Calculated properties

r2SCAN meta-GGA run on K4Fe2O5 in P2_1/c, monoclinic finished: magnetization M = 0.00 μB per atom
ensemble Monte Carlo (on r2SCAN's valleys corrected by HSE06) run on Al2SbAs in P-4m2, tetragonal finished: electron vd (100 kV/cm) = 1.03 10⁷ cm/s
Boltzmann equation in r2SCAN run on Zn2TaN3 in Cmc2_1, orthorhombic finished: fraction of the phonon thermal conductivity carried by interband tunneling at 300 K (r2SCAN BTE) = 0.81 %, lattice thermal conductivity anisotropy ratio κ_max/κ_min at 300 K (BTE, r2SCAN) = 1.17, worst-direction phonon thermal conductivity kph at 300 K (Boltzmann transport, r2SCAN) = 21.45 W m⁻¹ K⁻¹, average phonon linewidth-to-frequency ratio at 300 K from the Boltzmann transport equation with r2SCAN = 0.82 %, average lattice thermal conductivity at 300 K from the Boltzmann transport equation with r2SCAN = 22.82 W m⁻¹ K⁻¹
r2SCAN+rVV10 run on Bi2Ta3S6 in P63/mcm finished: volume per atom = 22.4 Å^3/atom
r2SCAN, from the optical spectrum run on La4ZnTe3 in Cmmm, orthorhombic finished: intraband plasma frequency = 2.02 eV
at 0 K, r2SCAN run on chalcopyrite ZnGeP2 finished: largest clamped electro-optic coefficient = 3.02 pm/V, n³r^S/ε in the optimum orientation (ε ∥ applied field) = 8.50 pm/V, maximum clamped electro-optic figure of merit n³r = 103.7 pm/V
r2SCAN meta-GGA run on Sc3Rh4Hg in R-3m, (01-15) surface finished: vacuum work function = 3.70 eV
r2SCAN+rVV10 run on Sc2ZrN3 in Immm, orthorhombic finished: bulk modulus K = 235 GPa
r2SCAN meta-GGA run on Bi3VO7 in P-1, triclinic finished: ion-clamped dielectric constant (r²SCAN) = 5.35
phonons alone in r2SCAN, at 300 K run on YNi2Ga5 in Immm, orthorhombic finished: electron mean free path λ at 300 K (r2SCAN) = 10.5 nm
Boltzmann equation in r2SCAN+U+rVV10 run on kagome-staircase Ni3V2O8, temperature: 300 finished: mean phonon Γ/ω at 300 K (r2SCAN+U BTE) = 1.33 %, off-diagonal share of the phonon thermal conductivity at 300 K in an r2SCAN+U BTE calculation = 3.12 %
r2SCAN meta-GGA run on Fe3Co4Si in I4/mmm, tetragonal finished: spectral bandwidth of optical hyperbolicity = 0.00 eV, C*ab = 2, color coordinate L* = 78.1, redness (a*) = 1, b* value = 1, plasma energy (minimum over polarisation directions) = 5.76 eV
AMSET without the carriers' screening of phonons (r2SCAN's bands fitted to HSE06's, with spin-orbit coupling) run on Zn3BeS4 in R3m, rhombohedral finished: AMSET electron drift mobility at T = 600 K = 64 cm2/V·s, peak n-type thermoelectric power factor S²σ at 600 K from AMSET = 11.7 μW/(cm K²), Seebeck coefficient calculated with AMSET at 600 K and an electron concentration of 10¹⁹ cm⁻³ = -259 μV/K, maximum n-type thermoelectric figure of merit at 600 K for an assumed κL = 0.37, electron mobility μe at 600 K along the second-highest-mobility axis (AMSET) = 66 cm2/V·s, 1/τ_POP (electrons, pure crystal, 600 K) = 93.8 per ps
r2SCAN meta-GGA run on Bi5Ir2O12 in C2/m, monoclinic finished: rigidity modulus = 48 GPa, Young modulus = 128 GPa
Eliashberg theory (on r2SCAN's linear response, with PBEsol's spin-orbit correction) run on Y3PtAl3Ge2 in P-62m finished: coherence length ξ of the defect-free superconductor from r2SCAN, with any correction for spin-orbit interaction = 80 nm, electron–phonon coupling constant times mean square phonon energy (r2SCAN, including any spin–orbit correction) = 260 meV², r2SCAN logarithmically averaged phonon energy ħω_log, with the spin-orbit coupling correction if any = 15.8 meV
r2SCAN meta-GGA run on MgRh2P (041) surface in Cmcm, orthorhombic finished: E_surf = 1.45 J/m^2
r2SCAN+rVV10 run on orthorhombic ZnSnN2 in Pna2_1, orthorhombic finished: formation energy per atom = -0.15 eV per atom
the Boltzmann equation for a metal (on r2SCAN's electron-phonon coupling, with PBEsol's spin-orbit correction) run on Ba2PtCu in R3m, rhombohedral finished: electron λ_mfp (300 K, r2SCAN, any SOC correction applied) = 6.3 nm, electron-phonon resistivity ρe-ph at T = 300 K = 36.28 μΩ-cm, line resistivity at 8 nm linewidth and 300 K (square cross-section, r2SCAN with any spin-orbit coupling correction) = 51.5 μΩ-cm, Drude momentum relaxation time of electrons at 300 K in r2SCAN, with any spin-orbit coupling correction included = 13.4 fs, ρ_max/ρ_min over directions (r2SCAN, SOC-corrected where applicable) = 1.12, minimum over directions of the phonon-limited resistivity ρ at 300 K (r2SCAN, with SOC correction if any) = 35.00 μΩ-cm
r2SCAN+rVV10 run on ThTe3 in P21/m, (001) surface finished: E_surf = 0.15 J/m^2
r2SCAN+D4, from the optical spectrum run on Ti5Ir in Cmmm, orthorhombic finished: intraband plasma frequency = 2.77 eV
r2SCAN meta-GGA run on La2Cd6Sn3 in P-62m finished: rigidity modulus = 32 GPa, Young modulus = 81 GPa
the bands' velocities (r2SCAN, with PBEsol's spin-orbit correction) run on NbW2C2 in R-3m, rhombohedral finished: r²SCAN intraband plasma frequency with spin-orbit coupling correction, if any = 5.62 eV
r2SCAN+rVV10 run on LaYTe3 in Cmcm, orthorhombic finished: magnetization M = 0.00 μB per atom
r2SCAN meta-GGA run on Sc4Bi3Se in R-3m, (01-15) surface finished: E_surf = 0.59 J/m^2
r2SCAN meta-GGA run on Hf8N5 in P-4m2 finished: volume per atom = 14.2 Å^3/atom
r2SCAN meta-GGA run on Sr4SnN4 in C2/c finished: calculated minimum direct band gap = 1.43 eV
r2SCAN with the gap of HSE06, with independent particles run on Al6Ge5 in R-3c, rhombohedral, gap: HSE06, wavelength: 193, period: 100, width: 30, height: 300 finished: film RI at 193 nm = 0.62, k_film(193 nm) = 2.55
r2SCAN meta-GGA run on V5Ge3 (111) surface in I4/mcm, tetragonal finished: E_surf = 1.92 J/m^2
r2SCAN meta-GGA run on MgGeN2 in I-42d, tetragonal finished: r2SCAN-BTE phonon thermal conductivity at 300 K, maximised over all directions = 70.88 W m⁻¹ K⁻¹
r2SCAN meta-GGA run on In2Ga3P3S3 (010) surface in Pmm2, orthorhombic finished: E_surf = 0.53 J/m^2
G0W0@r2SCAN (with r2SCAN's spin-orbit coupling added) run on Al2AsP in P-4m2, tetragonal finished: calculated minimum direct band gap (G0W0+SOC) = 2.44 eV, calculated offset of the smallest direct gap above the band gap in G0W0 with SOC = 0.21 eV
r2SCAN+U run on tetragonal Ba2CoSi2O7 finished: bulk modulus K = 93 GPa